At the VASP (PBEsol) level, InP doped with mercury to a concentration of 1.2×10¹⁵ cm⁻³ at a strain of +0.52% shows a binding energy E_b of 49.8 meV and a √⟨r²⟩ of 2.19 nm.
At the r2SCAN+rVV10 level, K2CuNbSe4 (Fddd) shows a computed band-gap energy of 1.32 eV.